First-principles data

We ran HSE06 on r2SCAN geometries on an O atom (bonded to 3 In; 2.85 Å from the defect) at interstitial H (charge -1; as a hydroxyl; nearest metals In at 2.5 Å, In at 2.6 Å, In at 2.6 Å, In at 2.7 Å and In at 3.0 Å) in am-In2O3 (remark: such values missed their lab check; a learned potential made the glass; it may ionize in a larger cell; metals trap two of the electrons, and in HSE06 such forms are almost never as stable as charge +1; includes a lasting rearrangement of the glass; the sign means little, as η is near 1) and found that its electric quadrupole coupling constant C_Q of the O-17 nucleus is 4.21 MHz. When an O atom (bonded to 2 Ga and 1 Zn; 3.53 Å from the defect) at interstitial H (charge -1; as H on metal; nearest metals Ga at 1.6 Å, Zn at 2.3 Å, Zn at 2.4 Å, Ga at 2.7 Å and Zn at 3.1 Å) in amorphous InGaZnO_x (In/Ga/Zn molar ratio 1/3/2) is calculated with r2SCAN (remark: not checked against measurements; a learned potential made the glass; usually not the lowest form at this charge; without the cell's charged background, about 0.2 eV higher per unit of positive charge; with the core hole its sign may differ), the initial-state oxygen 1s core-electron binding energy minus its mean value in the film without defects is 0.94 eV and the initial-state ΔBE(O 1s) vs. the same atom without the defect is 0.10 eV. When the reaction IrCp(CO)2* → Ir(CO)2* + (Cp)* on Ir(211) precovered with 7.7 NH per nm² (A = 1.82 nm²) is calculated with RPBE//rev-vdW-DF2 (remark: the barrier may be too high, as the path starts above the reactants' lowest state), the forward activation barrier from the adsorbed reactant is 0.66 eV and the TS energy vs. gas-phase reactant is 0.48 eV. When C on O's site next to C on O's site in alpha-quartz SiO2 (space group P3221) (in its lowest form at each charge) is calculated with r2SCAN (remark: depends on the cell's size; not checked against measurements), the P_min (q = 0), lowest principal value of the elastic dipole tensor Pij (P > 0 for expansion) is -9.6 eV, the intermediate eigenvalue of the elastic dipole tensor in charge state 0 (positive for lattice expansion) is 0.7 eV and the maximum eigenvalue of the elastic dipole tensor Pij for q = 0 (positive = expansive) is 2.4 eV. We ran LAK on r2SCAN geometries on an O atom (neighbours Ga at 1.80 Å (which has 4 O), Zn at 1.88 Å (4 O), Zn at 2.03 Å (5 O); 2.35 Å from the defect) at interstitial H (charge -1; as H on metal; nearest metals Ga at 1.6 Å, Zn at 1.7 Å, Zn at 2.8 Å, Ga at 3.1 Å and Zn at 3.4 Å) in amorphous gallium zinc oxide with an atomic Ga:Zn ratio of 1:2 (remark: such values missed their lab check; a learned potential made the glass; usually not the lowest form at this charge; includes a lasting rearrangement of the glass) and found that its electric quadrupole coupling constant C_Q of the O-17 nucleus is 4.78 MHz and its ηQ is 0.62. We ran PBEsol ΔSCF on HSE06 geometries on a Si atom (bonded to 4 O at 1.60 to 1.64 Å; 4.8 Å from the defect's centre; 4.0 Å into the amorphous SiO2 from the other interface) at interstitial C (charge 0; 5.7 Å into the amorphous SiO2 from the interface) in a stack of SiO2 on a 4H-SiC(1-100) substrate (remark: atoms' shifts narrowly missed their lab check; one small model of the interface; the frozen core made Si's shifts 12% too large in test molecules) and found that its Si 2p chemical shift relative to the same atom in the absence of the defect is -0.06 eV, its initial-state Si 2p binding energy shift relative to the same atom in the defect-free structure is -0.05 eV and its final-state component of the Si 2p CLS vs. the same atom in the defect-free cell is -0.01 eV. We ran RPBE + harmonic transition-state theory on rescaled r2SCAN geometries and vibrations on an extra O atom in amorphous Ti42Si8N50 (mean over cells, no tunneling) (remark: not checked against measurements; the glass itself settled at a site, which makes this unsure; a saddle's energy may be too low, if the glass itself settled; a most stable site has a host atom moved to another place, and a lower one may have been missed; for H in metallic glasses such barriers are mostly above the measured ones; a learned potential made the glass; may be off by several orders of magnitude) and found that its diffusion coefficient at 25 °C as log₁₀(D/(m²/s)) is -55.7, its diffusion coefficient at 100 °C as log₁₀(D/(m²/s)) is -45.8 and its diffusion coefficient at 400 °C as log₁₀(D/(m²/s)) is -28.3. When Y_{Al}–Y_{Al} in sapphire (aluminum(III) oxide) (charge +2, spin 1, about C1 symmetry, nucleus: Y with 8 O at 2.07 to 2.99 Å, part of the defect, 4.27 Å from the atom with the most spin) is calculated with DD-PBE0 on HSE06 geometries (remark: the isotropic part lacks core polarization), the ⁸⁹Y isotropic hyperfine coupling constant is -10.2 MHz and the Y-89 axial HFCC b (A∥ = a_iso + 2b) is -1.80 MHz. When the ligand transfer F* + AlCl(CH3)2 → Cl* + AlF(CH3)2, which hands Cl to a top Sn atom (originally bonded to 6 F) on SnF4(001) (1.65 nm² cell) is calculated with HSE06-D3(BJ)//r2SCAN+rVV10 (remark: r2SCAN+rVV10 missed its lab check on barriers; a higher saddle may lie on the way), the reaction barrier with respect to the adsorbed reactant is 0.32 eV, the TS energy relative to separated reactants is -1.00 eV, the reverse reaction barrier with the products still adsorbed is 0.64 eV and the effective activation energy Ea,eff (largest uphill climb from any state to a later one, desorption included) is 1.06 eV. When interstitial N in IrO2 (space group P42/mnm) (N takes a site of O and pushes that atom out, under 1 bar each of NH3 and H2, if no compound forms) is calculated with RPBE on rescaled r2SCAN geometries (remark: not checked against measurements), the log10 of the equilibrium concentration of dissolved N in atoms per host atom at 100 °C is -62.5, the log10 of the equilibrium concentration of dissolved N in atoms per host atom at 400 °C is -34.2 and the log10 of the equilibrium concentration of dissolved N in atoms per host atom at 800 °C is -20.9. When Be on Zr's site in monoclinic ZrO2 (space group P21/c) (charge -2, C1 symmetry, local vibrational mode: the highest of 2) is calculated with r2SCAN, the mode kinetic energy fraction on the defect Be is 0.71, the mode kinetic energy fraction on O at 1.53 Å from the defect's Be is 0.18 and the mode kinetic energy fraction on O at 1.55 Å from the defect's Be is 0.06. When a Se_{O} center in beta-gallium sesquioxide (space group C2/m, monoclinic) (charge +1, spin 1/2, on the O site with 3 Ga at a mean 1.91 Å, about C1 symmetry, nucleus: Ga with 3 O at 1.81 to 1.83 Å and 1 Se at 2.32 Å, 2.32 Å from the atom with the most spin) is calculated with PBEsol on HSE06 geometries (remark: this charge is never the stable one), the ⁶⁹Ga nuclear quadrupole coupling eQV_zz/h is 34.2 MHz and the local spin population from Voronoi analysis is 0.002 electrons.